Computed values

According to ωB97M-V//ωB97X-D3(BJ), the electron-impact fragmentation of C₂H₃Cl gas into a rearranged CHClCH⁺ cation and the atomic anion H⁻ (parent molecule: chloroethylene) (remark: not checked against measurements) has a thermochemical threshold energy at 0 K of 11.88 eV.
According to r2SCAN + transition-state theory with r2SCAN vibrations, V_Hf in HfSi₂ (Cmcm) (remark: this method missed its lab check on diffusion in compounds; a lower path may exist) has a log10 of the defect's own diffusion coefficient in cm²/s at 300 °C (along b) of -53.4.
At the HSE06 on r2SCAN+rVV10 geometries level, Pca2₁ HfO₂ (coherent (nucleation-free) switching with polar-spacer role reversal, (111) film, +3% biaxial strain) (remark: not checked against measurements; may be too low, as this method's own top may lie elsewhere) shows a switching barrier of 14.9 meV per formula unit.
According to LAK on r2SCAN geometries, an O atom (neighbours In at 2.04 Å (which has 4 O), In at 2.06 Å (5 O), In at 2.24 Å (6 O); 3.23 Å from the defect) at an O vacancy (charge +1; the missing O was bonded to 3 In and 1 Zn; nearest metals Zn at 1.8 Å, In at 2.0 Å, In at 2.3 Å, In at 2.5 Å and Ga at 3.6 Å) in glassy InGaZnO₄ (remark: a learned potential made the glass; this form is never the stable one in HSE06) has a net s spin on the atom (in its PAW sphere) of 0.005 electrons and a net p spin on the atom (in its PAW sphere) of 0.067 electrons.